Relaxed structures from a DFT study of N on As's site at the As core of the 30° Shockley partial in GaAs (F-43m)

They can include metastable forms and reference structures, such as a clean host or a free molecule. Learned potentials proposed many of the starting structures, and made any amorphous part.

The defect in the dipole's cell (As287Ga288N, charge -1, net moment 1 μB), relaxed in r2SCAN:
576
Lattice="21.4436 -19.6645 0.9696 20.3312 19.6645 -0.8532 0 0 16.0337" pbc="T T T"
As 12.496 9.404 -0.362
Ga 28.741 10.257 -0.283
As 17.164 6.079 -0.186
As 24.153 6.127 -0.152
Ga 19.489 6.911 -0.152
Ga 26.461 6.949 -0.204
As 19.478 9.373 -0.163
As 26.441 9.404 -0.207
Ga 14.83 10.212 -0.235
Ga 21.797 10.197 -0.156
As 14.856 12.674 -0.206
Ga 24.214 3.673 -0.1
As 21.807 12.655 -0.119
Ga 17.188 13.486 -0.131
Ga 24.121 13.477 -0.145
As 24.15 15.932 -0.069
As 17.251 15.943 -0.044
Ga 19.582 16.777 -0.014
N 12.94 -0.46 0.134
Ga 14.824 0.263 0.054
Ga 26.857 -2.86 0.235
Ga 12.992 -2.532 0.259
As 31.643 -3.585 0.394
Ga 10.775 -6.239 0.468
Ga 31.624 -6.068 0.494
As 10.841 -3.807 0.471
As 8.427 -6.966 0.6
Ga 6.121 -2.905 0.729
Ga 34 -2.806 0.862
As 6.201 -0.431 0.877
Ga 3.946 0.437 0.977
As 41.211 -0.423 1.108
Ga 38.926 0.416 1.165
As 4.236 2.884 1.208
As 34.162 -0.363 1.281
Ga 6.602 3.679 1.273
As 6.646 6.139 1.373
Ga 34.489 3.751 1.508
As 34.526 6.193 1.539
As 11.467 2.714 1.625
Ga 8.996 6.913 1.552
Ga 11.331 10.25 1.616
As 32.188 2.997 1.676
As 13.688 6.122 1.716
Ga 29.907 7.004 1.672
As 29.895 9.445 1.696
As 9.665 -0.635 1.765
Ga 11.956 0.247 1.767
Ga 13.736 3.666 1.786
Ga 27.675 3.681 1.849
As 27.621 6.138 1.791
Ga 16.013 6.934 1.801
As 16.001 9.393 1.781
As 22.963 9.388 1.843
Ga 18.325 10.208 1.837
Ga 25.274 10.206 1.805
As 25.273 12.656 1.839
As 18.415 2.848 1.904
As 25.377 2.856 1.909
Ga 20.73 3.663 1.914
As 20.672 6.116 1.859
Ga 22.986 6.934 1.851
As 18.342 12.666 1.875
Ga 20.663 13.486 1.895
As 16.193 -0.428 2.038
As 23.206 -0.421 2.046
As 30.038 -0.408 1.953
Ga 18.508 0.401 2.016
Ga 25.509 0.402 2.008
As 20.714 15.943 1.979
Ga 23.033 16.775 1.962
As 18.729 -16.784 2.211
Ga 21.044 -15.956 2.18
As 21.038 -3.685 2.188
As 14.087 -3.623 2.232
Ga 16.397 -2.867 2.215
Ga 23.349 -2.872 2.189
As 21.107 -13.5 2.254
Ga 16.496 -12.659 2.313
Ga 23.429 -12.684 2.266
As 16.499 -10.207 2.335
As 23.45 -10.227 2.291
Ga 18.81 -9.4 2.291
Ga 25.776 -9.415 2.336
As 25.767 -6.958 2.307
As 18.787 -6.949 2.273
Ga 14.14 -6.099 2.311
Ga 21.099 -6.137 2.257
As 28.05 -3.681 2.283
Ga 30.371 -2.821 2.32
Ga 28.094 -6.139 2.378
Ga 9.581 -3.016 2.403
Ga 32.166 0.656 2.377
As 30.454 -10.27 2.482
Ga 11.881 -9.433 2.46
As 11.872 -6.992 2.487
As 32.794 -6.936 2.535
Ga 7.247 -6.191 2.621
As 7.268 -3.75 2.681
Ga 35.136 -6.151 2.757
As 35.191 -3.692 2.844
Ga 7.54 0.407 2.778
Ga 37.548 -2.889 2.941
As 2.838 -0.424 2.971
Ga 0.554 0.421 3.033
As 37.788 -0.434 3.154
Ga 35.505 0.368 3.249
As 7.82 2.821 3.265
As 35.616 2.859 3.463
Ga 10.216 3.516 3.579
As 10.184 6.024 3.569
Ga 33.378 7.001 3.562
As 12.496 9.399 3.646
Ga 31.081 3.852 3.69
As 31.049 6.268 3.681
Ga 12.495 6.921 3.695
Ga 28.738 10.234 3.722
As 14.931 2.847 3.835
As 28.838 2.864 3.841
As 17.191 6.125 3.824
Ga 26.46 6.95 3.801
As 19.492 9.393 3.844
As 26.433 9.402 3.8
Ga 14.828 10.215 3.774
As 14.849 12.68 3.805
As 21.903 2.851 3.929
Ga 17.244 3.67 3.892
Ga 24.208 3.668 3.906
As 24.154 6.123 3.853
Ga 19.51 6.938 3.857
Ga 21.809 10.212 3.852
As 21.822 12.668 3.886
Ga 17.182 13.488 3.882
Ga 24.138 13.491 3.861
As 24.189 15.948 3.932
As 12.803 -0.444 4.033
As 19.711 -0.415 4.034
Ga 22.018 0.399 4.027
Ga 28.907 0.382 3.978
As 17.239 15.945 3.976
Ga 19.57 16.777 3.999
As 26.62 -0.423 4.055
Ga 15.091 0.395 4.061
As 22.191 -16.781 4.175
Ga 17.578 -15.958 4.234
Ga 24.525 -15.956 4.19
As 17.567 -3.686 4.214
As 24.527 -3.692 4.219
Ga 19.864 -2.864 4.178
As 17.638 -13.498 4.301
As 24.589 -13.5 4.271
Ga 19.951 -12.681 4.267
Ga 26.925 -12.693 4.337
As 19.964 -10.224 4.293
Ga 15.339 -9.378 4.341
Ga 22.282 -9.41 4.292
As 22.264 -6.956 4.271
As 15.308 -6.922 4.317
Ga 17.622 -6.135 4.275
Ga 24.585 -6.145 4.296
Ga 12.962 -2.88 4.273
Ga 26.845 -2.868 4.252
As 13.046 -10.226 4.44
As 26.954 -10.229 4.353
As 29.3 -6.941 4.409
As 31.658 -3.585 4.4
Ga 29.291 -9.418 4.46
Ga 10.688 -6.143 4.48
Ga 31.63 -6.069 4.501
As 10.665 -3.685 4.48
As 8.393 -6.986 4.61
Ga 6.179 -2.893 4.732
As 6.403 -0.432 4.825
Ga 34.04 -2.845 4.855
Ga 4.089 0.412 4.936
Ga 32.25 0.652 4.862
As 41.164 -0.421 5.134
Ga 38.874 0.418 5.207
As 4.26 2.869 5.206
As 34.374 -0.429 5.278
Ga 6.619 3.659 5.276
As 6.657 6.125 5.367
Ga 34.509 3.758 5.486
As 34.533 6.199 5.545
Ga 9.007 6.892 5.545
As 32.225 2.978 5.639
Ga 11.331 10.248 5.623
As 11.411 2.791 5.69
As 13.686 6.116 5.73
Ga 29.9 7.011 5.711
As 29.888 9.447 5.718
Ga 13.735 3.652 5.806
Ga 27.663 3.684 5.827
As 27.613 6.14 5.799
Ga 16.012 6.939 5.812
As 16.002 9.397 5.789
Ga 18.328 10.21 5.845
Ga 25.272 10.204 5.816
As 30.235 -0.351 5.948
As 18.431 2.857 5.914
As 25.367 2.855 5.917
Ga 20.74 3.67 5.926
As 20.679 6.123 5.868
Ga 22.991 6.936 5.858
As 22.962 9.389 5.852
As 18.348 12.667 5.88
As 25.266 12.653 5.853
Ga 20.669 13.49 5.899
Ga 18.574 0.406 6.04
Ga 25.463 0.4 6.04
As 20.728 15.946 5.978
Ga 23.048 16.783 5.958
As 16.286 -0.418 6.067
As 23.168 -0.422 6.062
Ga 11.593 0.363 6.067
As 18.719 -16.781 6.224
Ga 21.039 -15.955 6.192
As 21.03 -3.683 6.199
Ga 16.399 -2.868 6.207
Ga 23.341 -2.872 6.2
As 21.104 -13.499 6.264
Ga 16.499 -12.65 6.316
Ga 23.427 -12.68 6.275
As 16.495 -10.198 6.34
As 23.451 -10.222 6.3
Ga 18.808 -9.399 6.301
Ga 25.78 -9.411 6.345
As 25.775 -6.95 6.315
As 18.78 -6.948 6.284
Ga 14.153 -6.142 6.342
Ga 21.092 -6.136 6.266
As 14.107 -3.694 6.282
As 28.073 -3.663 6.288
Ga 30.398 -2.785 6.318
Ga 11.874 -9.428 6.447
As 11.861 -6.99 6.447
Ga 28.106 -6.128 6.385
As 30.46 -10.285 6.483
As 32.791 -6.938 6.545
Ga 7.236 -6.193 6.639
Ga 9.54 -2.96 6.567
As 7.246 -3.758 6.719
Ga 35.132 -6.15 6.776
As 35.177 -3.689 6.879
As 2.888 -0.416 6.926
Ga 7.423 0.398 6.936
Ga 37.53 -2.877 6.96
Ga 0.598 0.418 7.001
As 9.598 -0.597 7.051
As 37.709 -0.416 7.204
Ga 35.413 0.447 7.336
As 7.773 2.83 7.3
As 35.6 2.906 7.482
Ga 10.159 3.569 7.625
As 10.167 6.057 7.602
Ga 33.369 6.999 7.568
Ga 31.08 3.731 7.676
As 31.066 6.183 7.679
Ga 12.493 6.924 7.707
As 12.497 9.401 7.656
Ga 28.723 10.238 7.733
As 14.94 2.845 7.85
As 28.807 2.885 7.839
As 17.193 6.129 7.832
Ga 26.455 6.941 7.813
As 26.427 9.392 7.81
Ga 14.83 10.213 7.783
As 14.858 12.675 7.811
Ga 28.985 0.44 7.911
As 21.906 2.851 7.944
Ga 17.248 3.675 7.897
Ga 24.21 3.67 7.918
As 24.149 6.123 7.865
Ga 19.512 6.94 7.865
As 19.49 9.395 7.854
Ga 21.807 10.211 7.861
As 21.813 12.666 7.897
Ga 17.191 13.488 7.886
Ga 24.125 13.488 7.871
As 24.162 15.941 7.947
As 26.681 -0.411 8.031
As 17.257 15.945 7.973
Ga 19.59 16.779 8.001
As 12.884 -0.43 8.112
As 19.716 -0.415 8.078
Ga 15.146 0.396 8.067
Ga 22.015 0.398 8.059
As 22.202 -16.784 8.175
Ga 24.537 -15.962 8.189
Ga 17.578 -15.948 8.249
As 17.555 -3.683 8.223
As 24.533 -3.683 8.223
Ga 19.857 -2.866 8.191
As 17.634 -13.486 8.312
As 24.596 -13.504 8.271
Ga 19.95 -12.678 8.277
Ga 26.935 -12.705 8.337
As 19.965 -10.221 8.302
Ga 22.283 -9.406 8.3
As 22.265 -6.95 8.278
As 15.306 -6.949 8.349
Ga 17.613 -6.134 8.288
Ga 24.587 -6.139 8.301
Ga 12.949 -2.882 8.29
Ga 26.854 -2.86 8.251
As 13.027 -10.217 8.447
As 26.957 -10.238 8.358
Ga 15.333 -9.398 8.36
As 29.299 -6.951 8.416
As 31.643 -3.587 8.411
Ga 29.294 -9.432 8.464
Ga 10.725 -6.252 8.492
Ga 31.625 -6.072 8.511
As 10.718 -3.847 8.496
As 8.395 -6.995 8.619
Ga 6.131 -2.875 8.75
Ga 34.001 -2.808 8.878
As 6.221 -0.411 8.918
Ga 3.966 0.423 8.987
As 41.229 -0.422 9.121
Ga 38.939 0.415 9.18
As 4.235 2.876 9.226
As 34.163 -0.364 9.297
Ga 6.599 3.669 9.295
As 6.646 6.132 9.39
Ga 34.488 3.752 9.524
As 34.525 6.196 9.554
Ga 8.996 6.901 9.577
Ga 11.331 10.247 9.634
As 11.424 2.786 9.709
As 32.188 2.998 9.692
As 13.687 6.119 9.739
Ga 29.905 7.001 9.69
As 29.89 9.439 9.712
Ga 13.735 3.657 9.818
As 27.618 6.135 9.809
Ga 16.012 6.94 9.821
As 16.001 9.398 9.801
Ga 25.27 10.204 9.824
As 18.423 2.854 9.924
As 25.374 2.854 9.927
Ga 20.734 3.668 9.935
Ga 27.672 3.679 9.867
As 20.676 6.121 9.878
Ga 22.988 6.935 9.87
As 22.961 9.388 9.861
Ga 18.326 10.212 9.856
As 18.344 12.669 9.893
As 25.265 12.653 9.858
Ga 20.665 13.49 9.913
As 9.516 -0.615 9.977
As 30.037 -0.408 9.968
Ga 25.501 0.4 10.028
As 20.719 15.946 9.998
Ga 23.04 16.779 9.978
As 16.261 -0.417 10.114
As 23.195 -0.42 10.072
Ga 11.692 0.365 10.139
Ga 18.555 0.404 10.078
As 18.732 -16.783 10.225
Ga 21.048 -15.958 10.194
As 21.035 -3.682 10.206
Ga 16.394 -2.866 10.225
Ga 23.347 -2.87 10.207
As 21.109 -13.501 10.269
Ga 16.493 -12.652 10.334
Ga 23.432 -12.686 10.279
As 23.451 -10.228 10.305
Ga 18.807 -9.399 10.309
Ga 25.778 -9.417 10.348
As 25.767 -6.959 10.32
As 18.781 -6.947 10.292
Ga 21.094 -6.135 10.275
As 14.101 -3.691 10.301
As 28.05 -3.683 10.297
Ga 30.37 -2.822 10.335
As 16.492 -10.197 10.361
Ga 14.147 -6.139 10.364
Ga 28.095 -6.142 10.39
Ga 32.166 0.656 10.391
As 30.457 -10.278 10.502
Ga 11.873 -9.429 10.48
As 11.857 -6.99 10.506
Ga 9.55 -2.969 10.481
As 32.795 -6.938 10.552
Ga 7.235 -6.194 10.641
As 7.254 -3.758 10.706
Ga 35.137 -6.152 10.775
As 35.193 -3.692 10.861
Ga 7.526 0.395 10.912
Ga 37.551 -2.889 10.956
As 2.855 -0.421 10.996
Ga 0.568 0.418 11.054
As 37.793 -0.434 11.166
Ga 35.509 0.368 11.263
As 7.793 2.829 11.307
As 35.617 2.858 11.477
As 10.172 6.035 11.625
Ga 33.378 7 11.579
Ga 10.183 3.529 11.658
Ga 31.081 3.852 11.707
As 31.049 6.268 11.698
Ga 12.489 6.918 11.717
As 12.495 9.397 11.666
Ga 28.736 10.227 11.738
As 17.185 6.12 11.841
Ga 26.459 6.948 11.819
As 26.431 9.398 11.817
Ga 14.826 10.214 11.794
As 14.849 12.679 11.824
As 14.918 2.838 11.867
As 28.838 2.863 11.858
Ga 17.234 3.664 11.906
Ga 24.208 3.667 11.926
As 24.153 6.121 11.873
Ga 19.505 6.934 11.874
As 19.489 9.39 11.862
Ga 21.807 10.209 11.87
As 21.819 12.666 11.906
Ga 17.182 13.487 11.9
Ga 24.134 13.488 11.88
Ga 28.907 0.381 11.994
As 21.903 2.85 11.951
As 17.239 15.944 11.994
As 24.182 15.946 11.957
Ga 19.569 16.777 12.015
As 19.712 -0.415 12.101
As 26.621 -0.424 12.071
Ga 15.069 0.386 12.107
Ga 22.019 0.398 12.068
As 22.191 -16.783 12.192
Ga 17.58 -15.959 12.248
Ga 24.524 -15.957 12.203
As 17.568 -3.685 12.227
As 24.527 -3.693 12.234
Ga 19.866 -2.864 12.2
As 17.639 -13.498 12.316
As 24.589 -13.5 12.287
Ga 19.952 -12.681 12.282
Ga 26.924 -12.69 12.35
As 19.965 -10.224 12.308
Ga 22.283 -9.411 12.306
As 22.265 -6.957 12.285
Ga 17.621 -6.133 12.298
Ga 24.586 -6.147 12.31
Ga 12.953 -2.879 12.31
Ga 26.846 -2.869 12.267
As 12.769 -0.443 12.286
As 26.953 -10.227 12.368
Ga 15.337 -9.373 12.38
As 15.305 -6.914 12.378
As 29.3 -6.939 12.423
As 31.659 -3.584 12.415
As 13.046 -10.228 12.455
Ga 29.29 -9.415 12.474
Ga 10.682 -6.147 12.51
Ga 31.63 -6.068 12.516
As 10.657 -3.689 12.529
As 8.39 -6.994 12.625
Ga 6.172 -2.902 12.753
Ga 34.04 -2.844 12.871
As 6.372 -0.439 12.914
Ga 32.251 0.651 12.876
Ga 4.07 0.416 12.993
As 41.165 -0.422 13.151
Ga 38.875 0.416 13.222
As 4.25 2.876 13.229
As 34.376 -0.429 13.292
Ga 6.602 3.683 13.289
As 6.648 6.143 13.392
Ga 34.51 3.755 13.501
As 34.534 6.196 13.56
Ga 8.994 6.92 13.573
Ga 11.33 10.253 13.64
As 32.226 2.977 13.655
As 13.673 6.097 13.748
Ga 29.902 7.013 13.73
As 29.893 9.45 13.735
As 11.424 2.658 13.773
Ga 13.696 3.629 13.835
Ga 27.666 3.685 13.845
As 27.616 6.142 13.817
Ga 16 6.92 13.83
As 15.996 9.383 13.808
Ga 25.271 10.199 13.834
As 18.418 2.847 13.93
As 25.37 2.855 13.935
Ga 20.732 3.662 13.945
As 20.672 6.115 13.885
Ga 22.986 6.931 13.877
As 22.96 9.384 13.87
Ga 18.321 10.201 13.863
As 25.265 12.648 13.871
As 18.343 12.659 13.898
Ga 20.664 13.484 13.918
As 30.237 -0.351 13.963
As 20.719 15.941 13.998
Ga 23.037 16.779 13.978
As 16.207 -0.423 14.139
As 23.181 -0.425 14.087
Ga 18.521 0.402 14.096
Ga 25.473 0.4 14.06
As 18.718 -16.783 14.239
Ga 21.038 -15.956 14.207
As 21.035 -3.687 14.217
Ga 16.405 -2.863 14.216
Ga 23.345 -2.875 14.218
As 21.104 -13.499 14.28
Ga 16.502 -12.657 14.334
Ga 23.427 -12.679 14.29
As 23.452 -10.222 14.315
Ga 18.812 -9.4 14.318
As 18.786 -6.949 14.301
As 25.776 -6.95 14.33
Ga 21.098 -6.139 14.283
As 28.074 -3.662 14.304
As 14.094 -3.613 14.344
Ga 30.399 -2.785 14.334
As 16.501 -10.205 14.362
Ga 25.78 -9.41 14.36
Ga 14.138 -6.092 14.399
Ga 28.106 -6.125 14.399
As 30.454 -10.265 14.506
Ga 11.882 -9.438 14.466
As 11.872 -6.998 14.461
Ga 11.839 0.218 14.544
As 32.791 -6.934 14.562
Ga 9.543 -3.021 14.64
Ga 7.239 -6.21 14.655
As 7.239 -3.773 14.739
Ga 35.131 -6.148 14.793
As 35.176 -3.688 14.896
Ga 37.528 -2.877 14.976
As 2.864 -0.419 14.963
Ga 0.579 0.421 15.029
Ga 7.407 0.445 14.982
As 37.706 -0.416 15.219
As 9.586 -0.634 15.298
As 7.784 2.864 15.309
Ga 35.41 0.446 15.351
As 35.599 2.905 15.499
Ga 10.192 3.586 15.631
As 10.165 6.069 15.614
Ga 33.373 6.993 15.585
Ga 31.083 3.73 15.693
As 31.069 6.183 15.696
Ga 12.491 6.929 15.719
Ga 28.992 0.44 15.928
As 14.873 2.757 15.863
As 28.81 2.886 15.856
Ga 17.205 3.608 15.913
As 26.691 -0.411 16.048
As 21.908 2.851 15.959
As 19.718 -0.422 16.091
Ga 22.017 0.399 16.074
As 22.195 -16.782 16.196
Ga 24.527 -15.956 16.206
As 17.556 -3.68 16.24
As 24.537 -3.685 16.241
Ga 19.858 -2.873 16.207
Ga 17.579 -15.953 16.265
As 17.637 -13.493 16.327
As 24.59 -13.5 16.291
Ga 19.951 -12.679 16.293
As 19.969 -10.223 16.318
Ga 22.286 -9.408 16.317
As 22.27 -6.953 16.295
Ga 17.623 -6.129 16.304
Ga 24.591 -6.141 16.318
Ga 26.926 -12.695 16.358
As 26.953 -10.23 16.378
Ga 15.336 -9.399 16.375
As 15.315 -6.944 16.364
As 29.296 -6.94 16.434
As 13.033 -10.224 16.464
Ga 29.288 -9.417 16.484
